Computed values

Within ωB97M-V//ωB97X-D3(BJ), gaseous Mo(CO)5(CNMe) (name: pentacarbonyl(methyl isocyanide)molybdenum) (remark: far from the other functionals) is found to have a vertical ionization energy of 7.49 eV. gaseous MoO2EtCl (name: chloro(ethyl)dioxomolybdenum) was studied in B2GP-PLYP-D3(BJ)//ωB97X-D3(BJ) (remark: not checked against measurements), where its vertical ionization energy equals 10.48 eV, its adiabatic ionization energy equals 9.76 eV, its vertical electron affinity equals 1.17 eV, its adiabatic electron affinity equals 1.91 eV and its anion vertical detachment energy equals 2.24 eV. Within ωB97M-V//ωB97X-D3(BJ), gaseous InF3(SMe2) (name: (dimethyl sulfide)trifluoroindium) (remark: not checked against measurements) is found to have a vertical ionization energy of 10.97 eV, an adiabatic ionization energy (the cation is in loosely held pieces) of 9.38 eV, a vertical electron affinity of 0.06 eV, an adiabatic electron affinity of 1.41 eV and an anion vertical detachment energy of 2.78 eV. gaseous SeH(tBu) (name: (tert-butyl)hydridoselenium) was studied in ωB97M-V//ωB97X-D3(BJ), where its vertical ionization energy equals 8.58 eV. Within B2GP-PLYP-D3(BJ)//ωB97X-D3(BJ), gaseous InMe2(OH) (name: hydroxodimethylindium) (remark: not checked against measurements) is found to have a vertical ionization energy of 9.57 eV, an adiabatic ionization energy of 8.58 eV, an adiabatic electron affinity of 0.38 eV and an anion vertical detachment energy of 1.17 eV. gaseous SF4Br (name: bromotetrafluorosulfur) was studied in r²SCAN-D4//ωB97X-D3(BJ) (remark: not checked against measurements; a species has a lower, rearranged form; the neutral has a lower form), where its vertical ionization energy equals 10.94 eV, its adiabatic ionization energy (the cation is in loosely held pieces) equals 9.07 eV, its vertical electron affinity equals 2.27 eV and its adiabatic electron affinity equals 4.67 eV. gaseous WOBr3 (name: tribromooxotungsten) was studied in CCSD(T)//ωB97X-D3(BJ) (remark: not checked against measurements), where its vertical ionization energy equals 8.00 eV, its adiabatic ionization energy equals 7.75 eV, its vertical electron affinity equals 2.15 eV, its adiabatic electron affinity equals 2.55 eV and its anion vertical detachment energy equals 2.74 eV. gaseous AlCpCl2 (name: dichloro(cyclopentadienyl)aluminium) was studied in CCSD(T)//ωB97X-D3(BJ) (remark: not checked against measurements), where its vertical ionization energy equals 9.53 eV, its adiabatic ionization energy equals 8.97 eV, its adiabatic electron affinity (the anion is rearranged) equals 0.79 eV and its anion vertical detachment energy (the anion is rearranged) equals 2.57 eV. gaseous W(PF3)3 (name: tris(trifluorophosphine)tungsten) was studied in B2GP-PLYP-D3(BJ)//ωB97X-D3(BJ) (remark: not checked against measurements), where its vertical ionization energy equals 8.87 eV, its adiabatic ionization energy equals 8.31 eV, its vertical electron affinity equals 2.11 eV, its adiabatic electron affinity equals 2.30 eV and its anion vertical detachment energy equals 2.47 eV. Within B2GP-PLYP-D3(BJ)//ωB97X-D3(BJ), gaseous AsCl2(NHtBu) (name: (tert-butylamino)dichloroarsine) (remark: not checked against measurements) is found to have a vertical ionization energy of 9.33 eV, an adiabatic electron affinity of 1.34 eV and an anion vertical detachment energy of 2.92 eV. gaseous SeI3 (name: selenium triiodide) was studied in B2GP-PLYP-D3(BJ)//ωB97X-D3(BJ) (remark: not checked against measurements), where its vertical ionization energy equals 8.05 eV, its adiabatic ionization energy equals 7.53 eV and its adiabatic electron affinity equals 3.77 eV. Within PBE0-D3(BJ)//ωB97X-D3(BJ), gaseous Ga(acac)2 (name: bis(acetylacetonato)gallium) (remark: not checked against measurements) is found to have a vertical ionization energy of 4.97 eV, an adiabatic ionization energy of 4.58 eV, a vertical electron affinity of 0.70 eV, an adiabatic electron affinity (the anion is rearranged) of 1.68 eV and an anion vertical detachment energy (the anion is rearranged) of 3.52 eV. Within r²SCAN-D4//ωB97X-D3(BJ), gaseous InMe2F (name: fluorodimethylindium) (remark: not checked against measurements) is found to have a vertical ionization energy of 9.54 eV, an adiabatic ionization energy of 8.82 eV, an adiabatic electron affinity of 0.73 eV and an anion vertical detachment energy of 1.54 eV. gaseous Si(CH2SiMe3)Cl3 (name: trichloro(trimethylsilylmethyl)silane) was studied in ωB97M-V//ωB97X-D3(BJ) (remark: not checked against measurements), where its vertical ionization energy equals 10.50 eV, its adiabatic ionization energy equals 9.46 eV and its anion vertical detachment energy equals 2.51 eV. gaseous TiBr (name: titanium monobromide) was studied in B2GP-PLYP-D3(BJ)//ωB97X-D3(BJ), where its vertical ionization energy equals 6.96 eV. Within B2GP-PLYP-D3(BJ)//ωB97X-D3(BJ), gaseous Ge(OH) (name: hydroxogermanium) (remark: not checked against measurements) is found to have a vertical ionization energy of 7.08 eV, an adiabatic ionization energy of 6.82 eV, a vertical electron affinity of 0.42 eV, an adiabatic electron affinity of 0.55 eV and an anion vertical detachment energy of 0.64 eV. Within CCSD(T)//ωB97X-D3(BJ), gaseous Se(OMe)2 (name: dimethoxoselenium) (remark: not checked against measurements) is found to have a vertical ionization energy of 8.70 eV, an adiabatic ionization energy of 8.27 eV, an adiabatic electron affinity of 0.71 eV and an anion vertical detachment energy of 2.63 eV. gaseous LaCl2(NMe2) (name: dichloro(dimethylamido)lanthanum) was studied in CCSD(T)//ωB97X-D3(BJ) (remark: not checked against measurements), where its vertical ionization energy equals 8.53 eV, its adiabatic ionization energy equals 7.71 eV, its vertical electron affinity equals 0.89 eV, its adiabatic electron affinity equals 1.02 eV and its anion vertical detachment energy equals 1.12 eV. Within ωB97M-V//ωB97X-D3(BJ), gaseous GaMe(NCO) (name: (isocyanato)(methyl)gallium) (remark: not checked against measurements) is found to have a vertical ionization energy of 8.01 eV, an adiabatic ionization energy of 6.89 eV, a vertical electron affinity of 1.43 eV, an adiabatic electron affinity of 1.97 eV and an anion vertical detachment energy of 2.35 eV. Within B2GP-PLYP-D3(BJ)//ωB97X-D3(BJ), gaseous SbBr3 (name: antimony tribromide) (remark: not checked against measurements) is found to have a vertical ionization energy of 9.86 eV, an adiabatic ionization energy of 9.67 eV, a vertical electron affinity of 0.61 eV, an adiabatic electron affinity of 2.00 eV and an anion vertical detachment energy of 3.57 eV. gaseous ZrCl2(OMe) (name: dichloro(methoxo)zirconium) was studied in CCSD(T)//ωB97X-D3(BJ) (remark: not checked against measurements), where its vertical ionization energy equals 7.37 eV, its adiabatic ionization energy equals 7.16 eV, its vertical electron affinity equals 0.95 eV, its adiabatic electron affinity equals 1.02 eV and its anion vertical detachment energy equals 1.07 eV. gaseous NbO(NH2)3 (name: triamidooxoniobium) was studied in CCSD(T)//ωB97X-D3(BJ) (remark: not checked against measurements; a structure keeps a stray imaginary mode), where its vertical ionization energy equals 8.87 eV, its adiabatic ionization energy equals 8.76 eV and its adiabatic electron affinity equals 0.08 eV. gaseous EtC≡CEt (name: 3-hexyne) was studied in ωB97M-V//ωB97X-D3(BJ), where its vertical ionization energy equals 9.25 eV and its adiabatic ionization energy equals 8.97 eV. Within PBE0-D3(BJ)//ωB97X-D3(BJ), gaseous TiCp(OH)2 (name: (cyclopentadienyl)dihydroxotitanium) (remark: not checked against measurements) is found to have a vertical ionization energy of 6.90 eV and an adiabatic ionization energy of 6.74 eV. Within PBE0-D3(BJ)//ωB97X-D3(BJ), gaseous WCl6 (name: tungsten hexachloride) (remark: not checked against measurements) is found to have a vertical ionization energy of 10.80 eV, an adiabatic ionization energy of 10.06 eV, a vertical electron affinity of 3.85 eV, an adiabatic electron affinity of 4.06 eV and an anion vertical detachment energy of 4.18 eV. Within B2GP-PLYP-D3(BJ)//ωB97X-D3(BJ), gaseous TiF3(NH2) (name: amidotrifluorotitanium) (remark: not checked against measurements) is found to have a vertical ionization energy of 10.86 eV, an adiabatic ionization energy of 10.10 eV, a vertical electron affinity of 0.29 eV, an adiabatic electron affinity of 1.14 eV and an anion vertical detachment energy of 1.84 eV. gaseous MnI(CO)5 (name: pentacarbonyliodomanganese) was studied in B2GP-PLYP-D3(BJ)//ωB97X-D3(BJ) (remark: not checked against measurements; the double hybrid and the other functionals disagree; an electronic state is unsure), where its vertical ionization energy equals 9.26 eV. Within PBE0-D3(BJ)//ωB97X-D3(BJ), gaseous NbF5 (name: niobium pentafluoride) (remark: not checked against measurements) is found to have a vertical ionization energy of 14.58 eV, an adiabatic ionization energy of 13.14 eV, a vertical electron affinity of 1.13 eV, an adiabatic electron affinity of 1.80 eV and an anion vertical detachment energy of 2.53 eV. gaseous NbO2(OH) (name: hydroxodioxoniobium) was studied in PBE0-D3(BJ)//ωB97X-D3(BJ) (remark: not checked against measurements), where its vertical ionization energy equals 10.42 eV, its adiabatic ionization energy equals 9.99 eV, its vertical electron affinity equals 1.84 eV, its adiabatic electron affinity equals 1.99 eV and its anion vertical detachment energy equals 2.14 eV. gaseous GeH(OMe)3 (name: trimethoxygermane) was studied in ωB97M-V//ωB97X-D3(BJ) (remark: not checked against measurements), where its vertical ionization energy equals 10.23 eV and its adiabatic ionization energy equals 9.45 eV. Within CCSD(T)//ωB97X-D3(BJ), gaseous AlH2(OSiMe3) (name: dihydrido(trimethylsiloxo)aluminium) (remark: not checked against measurements) is found to have a vertical ionization energy of 10.25 eV, an adiabatic ionization energy of 9.22 eV, an adiabatic electron affinity of 0.25 eV and an anion vertical detachment energy of 1.16 eV. Within CCSD(T)//ωB97X-D3(BJ), gaseous Cu(CO) (name: carbonylcopper) (remark: not checked against measurements) is found to have a vertical ionization energy of 6.71 eV and an adiabatic ionization energy of 6.46 eV.